When AlBSb2 in R3m is calculated with LDA, the formation enthalpy is 0.3 eV per atom.

We ran SevenNet-l3i5 (machine-learned potential) on SnGe3Se4 in Cm and found that its formation enthalpy is -0.3 eV per atom.